DFT results

compound & space group & case & theory & remark & result \\
\hline
AuVO3 & Cm & - & r2SCAN & - & formation energy per atom -1.65 eV/atom \\
GaAl$_3$SbAs$_3$ & R3m & - & r2SCAN & without LO-TO splitting & highest-frequency Γ mode without LO–TO splitting 370 cm⁻¹ \\
Zr$_2$N$_2$Te & P6$_3$/mmc & +2% (0001) biaxial strain & PBEsol & without LO-TO splitting & highest-frequency Γ mode without LO–TO splitting 599 cm⁻¹ \\
Ti$_3$Ru$_3$GeSi$_2$ & P-62m & - & PBEsol & - & formation energy per atom -0.77 eV/atom \\
ScInGaN3 & P3m1 & at 3 GPa & PBEsol & - & frequency of the lowest Γ-point optical mode (negative values denote imaginary frequencies) 115.4 cm⁻¹; κ$_l$,avg (300 K) 7.404 W m⁻¹ K⁻¹; lattice thermal conductivity perpendicular to the c axis at 300 K 7.691 W m⁻¹ K⁻¹; c-axis phonon thermal conductivity κ$_{ph}$ at T = 300 K 6.830 W m⁻¹ K⁻¹; average κ$_L$ at 300 K (isotopically pure) 7.422 W m⁻¹ K⁻¹ \\
GaAl2BAs4 & R3m & - & PBEsol & - & bulk modulus 79 GPa \\
In$_3$Al$_2$NP$_4$ & Imm2 & - & HSE06 & doubtful: it includes the strain energy of another functional's geometry & formation energy per atom -0.44 eV/atom \\
TiNiPd2 & P4/mmm & at 6 GPa & EAM (force field) & - & frequency of the lowest Γ-point optical mode (negative values denote imaginary frequencies) 131.6 cm⁻¹ \\